Calculated properties

When orthorhombic MnCoAlSi (space group Pmmm, orthorhombic) is calculated with r2SCAN meta-GGA, the colour CIELAB (L*) is 72, the colour CIELAB (a*) is 0.00, the colour CIELAB (b*) is 2 and the colour CIELAB (C*) is 2.

When Ti5Ru6Sn (space group Immm) is calculated with r2SCAN meta-GGA, the colour CIELAB (L*) is 81, the colour CIELAB (a*) is -1, the colour CIELAB (b*) is -1 and the colour CIELAB (C*) is 1.

When orthorhombic NbReSi (space group Ima2, orthorhombic) is calculated with r2SCAN meta-GGA, the colour CIELAB (L*) is 80, the colour CIELAB (a*) is -2, the colour CIELAB (b*) is 2 and the colour CIELAB (C*) is 3.

When ScIrSn (space group P63/mmc) is calculated with r2SCAN meta-GGA, the colour CIELAB (L*) is 75, the colour CIELAB (a*) is -1, the colour CIELAB (b*) is 0.00 and the colour CIELAB (C*) is 1.

When Ni2S (space group C2/c) is calculated with r2SCAN meta-GGA, the colour CIELAB (L*) is 79, the colour CIELAB (a*) is -3, the colour CIELAB (b*) is 4 and the colour CIELAB (C*) is 5.

We ran r2SCAN meta-GGA on Pt4Ag (space group I4/mmm) and found that its colour CIELAB (L*) is 88, its colour CIELAB (a*) is -2, its colour CIELAB (b*) is 6 and its colour CIELAB (C*) is 6.

When orthorhombic Ba₃SiBr₂ (space group Immm, orthorhombic) is calculated with r²SCAN+rVV10, the colour CIELAB (L*) is 57, the colour CIELAB (a*) is -5, the colour CIELAB (b*) is 1 and the colour CIELAB (C*) is 5.

We ran r2SCAN meta-GGA on tetragonal cerium disilicide (space group I4₁/amd, tetragonal) and found that its colour CIELAB (L*) is 78, its colour CIELAB (a*) is 3, its colour CIELAB (b*) is -1 and its colour CIELAB (C*) is 3.

We ran r2SCAN meta-GGA on orthorhombic Y₄GaSnN (space group Cmcm, orthorhombic) and found that its colour CIELAB (L*) is 71, its colour CIELAB (a*) is 5, its colour CIELAB (b*) is 5 and its colour CIELAB (C*) is 7.

We ran r2SCAN meta-GGA on monoclinic Mg₄Pt₂Ag₃ (space group C2/m, monoclinic) and found that its colour CIELAB (L*) is 87, its colour CIELAB (a*) is 4, its colour CIELAB (b*) is 14 and its colour CIELAB (C*) is 15.

When Sr2Au4In2Ga (space group I4/mmm) is calculated with r2SCAN meta-GGA, the colour CIELAB (L*) is 83, the colour CIELAB (a*) is 5, the colour CIELAB (b*) is 5 and the colour CIELAB (C*) is 7.

We ran r²SCAN+U on trigonal NiMn₂O₆ (space group P3̄1m, trigonal) and found that its colour CIELAB (L*) is 53, its colour CIELAB (a*) is -5, its colour CIELAB (b*) is -7 and its colour CIELAB (C*) is 9.

We ran r2SCAN meta-GGA on orthorhombic BaPd₅Ge₂ (space group Immm, orthorhombic) and found that its colour CIELAB (L*) is 78, its colour CIELAB (a*) is 1, its colour CIELAB (b*) is 1 and its colour CIELAB (C*) is 2.

We ran r2SCAN meta-GGA on tetragonal Y₃Cu₂Al (space group P4/mmm, tetragonal) and found that its colour CIELAB (L*) is 76, its colour CIELAB (a*) is 2, its colour CIELAB (b*) is 6 and its colour CIELAB (C*) is 7.

When rhombohedral Y₂Ru₃Ga (space group R3̄m, rhombohedral) is calculated with r2SCAN meta-GGA, the colour CIELAB (L*) is 81, the colour CIELAB (a*) is 0.00, the colour CIELAB (b*) is 4 and the colour CIELAB (C*) is 4.

When orthorhombic Ca₃Mg₄Si₄ (space group Immm, orthorhombic) is calculated with r2SCAN meta-GGA, the colour CIELAB (L*) is 78, the colour CIELAB (a*) is -2, the colour CIELAB (b*) is -5 and the colour CIELAB (C*) is 6.

We ran r2SCAN meta-GGA on Hf3Ni (space group Pm-3n) and found that its colour CIELAB (L*) is 84, its colour CIELAB (a*) is 1, its colour CIELAB (b*) is 3 and its colour CIELAB (C*) is 3.

When tetragonal Zr₄NbTe₄ (space group I4/m, tetragonal) is calculated with r2SCAN meta-GGA, the colour CIELAB (L*) is 72, the colour CIELAB (a*) is 3, the colour CIELAB (b*) is 8 and the colour CIELAB (C*) is 9.

We ran r2SCAN meta-GGA on orthorhombic ZrNiRhPt (space group Pmmm, orthorhombic) and found that its colour CIELAB (L*) is 82, its colour CIELAB (a*) is -3, its colour CIELAB (b*) is -2 and its colour CIELAB (C*) is 4.

When CaScIr (space group P4/nmm) is calculated with r2SCAN meta-GGA, the colour CIELAB (L*) is 69, the colour CIELAB (a*) is 19, the colour CIELAB (b*) is 1 and the colour CIELAB (C*) is 19.

When Hf3Rh2CuGaAl2 (space group Amm2) is calculated with r2SCAN meta-GGA, the colour CIELAB (L*) is 79, the colour CIELAB (a*) is 1, the colour CIELAB (b*) is 1 and the colour CIELAB (C*) is 1.

We ran r2SCAN meta-GGA on monoclinic Zr₄Cu₂In₅ (space group P2/m, monoclinic) and found that its colour CIELAB (L*) is 78, its colour CIELAB (a*) is 0.00, its colour CIELAB (b*) is 4 and its colour CIELAB (C*) is 4.

When orthorhombic SrAu₂Al₅ (space group Immm, orthorhombic) is calculated with r2SCAN meta-GGA, the colour CIELAB (L*) is 81, the colour CIELAB (a*) is -2, the colour CIELAB (b*) is -5 and the colour CIELAB (C*) is 5.

When tetragonal YZrIn₂ (space group P4/mmm, tetragonal) is calculated with r2SCAN meta-GGA, the colour CIELAB (L*) is 75, the colour CIELAB (a*) is 0.00, the colour CIELAB (b*) is 1 and the colour CIELAB (C*) is 1.